Simulation summary

1. Ir (space group Fm-3m), step along [1-12] on the (110) surface, unreconstructed, one layer high: PBEsol (remark: the same calculation in r2SCAN+rVV10 missed its lab check; not converged with the slab's thickness or the k-mesh) step formation energy β per unit length extrapolated to infinite terrace width from 4.4–13.3 Å wide terraces 47.6 meV/Å